{"compound": "CdS0.629Se0.371", "space_group": "F-43m", "system": "disordered solid solution", "method": "r2SCAN+rVV10", "volume [Å³ per atom]": 26.2}
{"compound": "Ag2Mn3V3O12", "space_group": "C2/c", "method": "DFT-r2SCAN", "volume [Å³ per atom]": 12.2}